First-principles data

formula; space group; system; method; remark; result
AgCdIrH6; F-43m; -; BLYP+D3(BJ)+SOC; -; volume per atom 9.1 Å³/atom
Al₉WTa₂; No. 69; -; DFT-r2SCAN; -; "density ρ 7.098 g/cm³; mean nearest-neighbor separation 2.692 Å; cell parameter a 5.406 Å; b 8.418 Å; unit-cell edge length c 16.22 Å; average of the 12 shortest interatomic distances from the W site 2.792 Å"
Sn₇Ge₆Pb₃; No. 6; -; r2SCAN+rVV10; -; volume per atom 31.0 Å³/atom
Al₄NPAs₂; No. 111; +2% (001) biaxial strain; DFT-PBEsol; -; softest optical mode frequency at q = 0 (negative if unstable) 104.0 cm^-1
Hg6S5Te; P3m1; -; DFT-r2SCAN; -; calculated VBM–CBM gap 0.00 eV
NiSiP2; P-4m2; -; DFT-PBEsol; -; "density of electronic states g(E) within roughly 0.2 eV on either side of the Fermi level 0.393 states/eV per atom; Fermi-surface average of v_F 5.293 10⁵ m/s; Voigt–Reuss–Hill shear modulus 40.90 GPa; Hill-averaged Young's modulus 110.0 GPa; C11 170.7 GPa; C12 62.56 GPa"
La₆SbAs₃Se₂; No. 5; constrained to the Y₆SbAs₃Se₂ lattice; vdW-DF2; -; density of electronic states g(E) within roughly 0.4 eV on either side of the Fermi level 0.356 states/eV per atom
Ga₂Zn₂TbSr; No. 164; -; DFT-PBEsol; -; "C13 28.09 GPa; C33 76.34 GPa; C44 29.59 GPa; largest local spin magnetic moment μ_spin 5.893 Bohr magnetons; isotropic Poisson ratio (VRH) 0.207; polycrystalline longitudinal sound velocity 4.064 km s⁻¹"
InFe₂B₂; No. 65; -; PBEsol+SOC; -; calculated VBM–CBM gap 0.00 eV
Zn₃Hg₂CdSe₆; No. 156; -; DFT-HSE06; -; calculated VBM–CBM gap 0.72 eV
AlAu; No. 62; -; PET-OMat-S (machine-learned potential); -; volume per atom 17.5 Å³/atom
CdO; Pm-3m; -; DFT-r2SCAN; -; "density of electronic states g(E) within roughly 0.2 eV on either side of the Fermi level 0.284 states/eV per atom; Fermi-surface average of v_F 1.457 10⁵ m/s; energy relative to the rock-salt phase 418.2 meV atom⁻¹"
Y2AuAg; Amm2; -; DFT (LDA); doubtful: it includes the strain energy of another functional's geometry; ΔH_f -0.61 eV per atom
LaSeCl; F-43m; -; DFT-HSE06; -; "onset energy of strong light absorption (abs. coeff. 10/μm) 4.396 eV; optical reflectance for 589 nm light 15.71 %; refractive index at a wavelength of 589 nm 2.313; imaginary part of the refractive index at 589 nm 0.000; refractive index at a wavelength of 193 nm 2.208; imaginary part of the refractive index at 193 nm 1.583"
ScK₂SbTe₃S; No. 6; -2.4% uniaxial strain parallel to [001]; DFT-HSE06; -; calculated VBM–CBM gap 1.90 eV
BeMgSe₂; No. 8; -; DFT-r2SCAN; -; softest optical mode frequency at q = 0 (negative if unstable) 63.60 cm^-1
Al₆Ti₃Zr₂Hf; No. 12; -; WC; doubtful: it includes the strain energy of another functional's geometry; ΔH_f -0.41 eV per atom
Ga2CO; P-4m2; on the lattice of Al2CO; DFT-HSE06; -; calculated VBM–CBM gap 2.00 eV
SnInZr₂; No. 123; -; DFT (LDA); -; ΔH_f -0.44 eV per atom
BiZr₂NaTe₂; No. 166; at 1.5 GPa; PET-OMAD-S (machine-learned potential); doubtful: it relaxed to a cell whose proportions differ from the given one's by over 8%; volume per atom 26.2 Å³/atom
SnInNi; No. 46; -; PET-OMat-S (machine-learned potential); -; softest optical mode frequency at q = 0 (negative if unstable) 87.84 cm^-1
ScRbO₂; No. 194; -; DFT-HSE06; -; calculated VBM–CBM gap 5.09 eV
MnVAs; No. 129; -; optB88-vdW; -; "density of electronic states g(E) within roughly 0.4 eV on either side of the Fermi level 0.693 states/eV per atom; largest local spin magnetic moment μ_spin 3.309 Bohr magnetons"
RuNi₃Nb₈; No. 12; -1% (001) biaxial strain; DFT-PBEsol; -; volume per atom 15.3 Å³/atom